Simulation summary

Q: What does r²SCAN give for an O atom (bonded to 3 In; 2.62 Å from the defect) at interstitial H (charge -1; as H on metal; nearest metals In at 1.7 Å, In at 2.1 Å, In at 3.1 Å, In at 3.5 Å and Ga at 4.0 Å) in amorphous In-Ga-Zn oxide (In:Ga:Zn = 3:1:1) (remark: such values missed their lab check; a learned potential made the glass; usually not the lowest form at this charge; includes a lasting rearrangement of the glass)?
A: The oxygen-17 quadrupolar coupling C_Q is 5.80 MHz and the quadrupole asymmetry parameter η is 0.11.